DFT results

B on the Si site at the (110) twin boundary in MnP-type NiSi, one Si atom replaced by solute per 0.68 nm² of GB, 1.9 Å from the boundary plane by r²SCAN (remark: not checked against measurements) -> segregation energy from a substitutional site in bulk NiSi (negative if bound) -0.21 eV